First-principles data

compound  space group  case  theory  remark  surface energy [J/m²]
Ta2ThO7(40-1) slab  No. 12  -  r2SCAN meta-GGA  -  0.98
PbTi2O6  Pbcn  (110) surface  r2SCAN+rVV10  -  1.27
NbTi2O6(100) slab  No. 136  -  r2SCAN meta-GGA  -  0.98
Pt3Sc2Sr(101) slab  No. 62  -  r2SCAN meta-GGA  -  0.98
Pd7Nb6(10-14) slab  No. 166  -  r2SCAN meta-GGA  -  1.85
Cu2OsHf3(113) slab  No. 123  -  r2SCAN meta-GGA  -  2.16
Zr2La2O7 pyrochlore(211) slab  -  -  r2SCAN meta-GGA  -  1.71
CuTiSi(013) slab  No. 62  -  r2SCAN meta-GGA  -  2.07
Zn4Mg8Pr(100) slab  No. 139  -  r2SCAN meta-GGA  -  0.94
CoGe2(201) slab  No. 64  spin-paired calculation  r2SCAN meta-GGA  -  1.21
C15 Ir2Y(210) slab  -  -  DFT (PBEsol)  -  2.36
In2Li2SiSe6(110) slab  No. 9  -  r2SCAN+rVV10  -  0.40
Zn5Te4Se(130) slab  No. 82  -  r2SCAN+rVV10  -  0.58
ScGe(010) slab  No. 63  -  DFT (PBEsol)  -  1.14
Er4Sb3Se(01-18) slab  No. 166  -  r2SCAN+rVV10  -  0.74
Zn8TeSe7  F-43m  (211) surface  r2SCAN+rVV10  may be polar  0.83
Ga15CuSi16O48(10-10) slab  No. 157  -  r2SCAN meta-GGA  -  1.37
Ni2Nb(211) slab  No. 227  -  r2SCAN meta-GGA  -  2.56
Al15Ca4(0001) slab  No. 166  -  r2SCAN meta-GGA  -  0.58
InSbO4(11-1) slab  No. 13  -  r2SCAN meta-GGA  -  1.14
Zr4N(110) slab  No. 64  -  r2SCAN meta-GGA  -  2.06
Ag8Se(110) slab  No. 139  -  r2SCAN meta-GGA  -  0.77
Sn16In31VSe16(001) slab  No. 3  -  r2SCAN+rVV10  -  0.65
Au6Cu5(112) slab  No. 71  -  DFT-LDA  -  1.46
GaCuPd3(010) slab  No. 63  -  r2SCAN meta-GGA  -  1.56
Ni3La3Si7(110) slab  No. 38  spin-paired calculation  r2SCAN meta-GGA  -  1.35
scheelite WCaO4(114) slab  -  -  r2SCAN meta-GGA  -  0.68
TaXe8I7F56  I4  (101) surface  r2SCAN+rVV10  -  0.14
In3Os(111) slab  No. 136  -  r2SCAN+rVV10  -  1.29
Al2MgS4(0001) slab  No. 166  -  r2SCAN+rVV10  -  0.12
Ru2B3(20-25) slab  No. 194  -  DFT-LDA  -  3.34
Sc2CaO(10-17) slab  No. 166  -  r2SCAN meta-GGA  -  0.73